DFT results

Compound, Symmetry, Theory, Magnetisation [T], Spin polarisation at Fermi level [%]
Fe8MgSc3, "R3m, rhombohedral", r²SCAN, 1.06, -45
CrNbNi, "Amm2, orthorhombic", r²SCAN, 0.14, 16